First-principles data

r²SCAN run on BiCaO5P [P-1, triclinic] finished: modulus of the bismuth nuclear quadrupole coupling e²Qq/h = 812 MHz, highest Bi NQR frequency = 134 MHz, EFG tensor eigenvalue Vzz for P = 1.39 ×10²¹ V/m², electric field gradient asymmetry η at the phosphorus nucleus = 0.84